Simulation summary

r2SCAN run on intermetallic NbAl3 (#139), D022 structure, under a constant hydrostatic pressure of 4 GPa, in tension along [100], other stresses relaxed, stress and strain counted from the hydrostatic state finished: Nb-Al bond length (most elongated bond of this type) under a tensile strain of 0% = 2.848 angstrom, Nb-Al bond length (most elongated bond of this type) under a tensile strain of 1% = 2.860 angstrom, Nb-Al bond length (most elongated bond of this type) under a tensile strain of 2.5% = 2.878 angstrom, Nb-Al bond length (most elongated bond of this type) under a tensile strain of 5% = 2.911 angstrom, Nb-Al bond length (most elongated bond of this type) under a tensile strain of 7.5% = 2.946 angstrom, Nb-Al bond length (most elongated bond of this type) under a tensile strain of 10% = 2.982 angstrom